Calculated properties

At the DFT-r2SCAN level, C on O's site next to La on Al's site in alpha-Al2O3 [R-3c] (charge 0) (remark: such values missed their lab check) shows an O 1s initial-state CLS (binding-energy scale, perfect-crystal reference) of one atom at a distance of 2.5 Å from the defect centre of -0.29 eV, an O 1s initial-state CLS (binding-energy scale, perfect-crystal reference) of one atom at a distance of 2.6 Å from the defect centre of -0.62 eV, an initial-state O 1s core-level binding-energy shift relative to the perfect crystal (single atom 2.7 Å from the defect center, lower value of the 2 inequivalent sites at that distance) of -0.41 eV, an O 1s BE(defective) − BE(pristine), initial state only, single atom, higher-valued of 2 kinds of site at 2.7 Å from the defect centre of 0.48 eV, an O 1s initial-state CLS (binding-energy scale, perfect-crystal reference) of one atom at a distance of 2.8 Å from the defect centre of 1.16 eV and an O 1s initial-state CLS (binding-energy scale, perfect-crystal reference) of one atom at a distance of 2.9 Å from the defect centre of -0.40 eV.
At the level of a collision-limit estimate on ωB97M-V//PBE0-D3(BJ), the gas-phase reaction Hf(OH)(OMe)3 → Hf(OMe)3 + OH (remark: not checked against measurements) shows an upper-limit estimate of log10(k∞ / s⁻¹) at T = 200 °C of -41.8, an upper-limit estimate of log10(k∞ / s⁻¹) at T = 300 °C of -31.4 and an upper-limit estimate of log10(k∞ / s⁻¹) at T = 400 °C of -24.1.
According to rev-vdW-DF2, HCOOH adsorbed on the Ru(0001) surface precovered with 5.9 × 10^14 O atoms/cm² (1.02 nm² cell) has a shortest adsorbate-to-substrate O–Ru bond distance of 2.16 Å, a longest O-C bond length in the adsorbate of 1.31 Å, a C-H bond length of the adsorbed species of 1.10 Å and an O-H bond length of the adsorbed species of 1.01 Å.
At the HSE06 on r²SCAN geometries level, a Ga atom (bonded to 4 O and 1 H; to 4 O without the defect; 2.14 Å from the defect) at interstitial H (charge -1; as H on metal; nearest metals Zn at 1.6 Å, Ga at 2.1 Å, Ga at 2.4 Å, Zn at 3.0 Å and Zn at 3.1 Å) in amorphous Ga-Zn oxide (Ga:Zn = 1:1) (remark: such values missed their lab check; a learned potential made the glass; usually not the lowest form at this charge) shows a ⁷¹Ga C_Q of -21.2 MHz.